Calculated properties

Calculations on TiCo6Ga5 (Cmmm) with DFT (r2SCAN) yield a volume per atom of 11.9 A^3/atom.